Calculated properties

Compound	Space group	Functional	Real part of the refractive index at 589 nm with the electric field 23° off the a axis	Refractive index n for 589 nm light polarised nearly perpendicular to (010)	Principal refractive index at 589 nm (axis inclined 22° to c)
C₁₂H₁₁N₃O₇	#2	r2SCAN+rVV10 shifted to the HSE06 gap	1.69	1.82	2.18